When ZrPtAl [Pnma, orthorhombic] is calculated with r²SCAN, the width of the photon-energy range with hyperbolic dispersion is 0.00 eV and the average interband ε₂ between 800 and 2500 nm is 38.
When C6H6BIO2 [P-1] is calculated with r²SCAN+rVV10, the electron effective mass at 6° from [110] is 0.92 m_0 and the conduction-band effective mass at 24° from the a axis is 4.5 m_0.
We ran r²SCAN on Ti2Ni2IrPdAl2 [P-4m2, tetragonal] and found that its Drude plasma energy ħΩ_p is 1.87 eV, its vF,rms is 1.69 ×10⁵ m/s, its ρλ is 25.9 ×10⁻¹⁶ Ω m², its min. plasma freq. is 1.78 eV, its maximum plasma frequency is 2.04 eV and its ρ0λ along the best axis is 22.6 ×10⁻¹⁶ Ω m².
When YSc3Ga2 [Immm, orthorhombic] is calculated with r²SCAN, the Ga 4p orbital occupancy per atom is 2.8 and the centroid of the occupied Ga 4p PDOS (EF = 0) is -1.77 eV.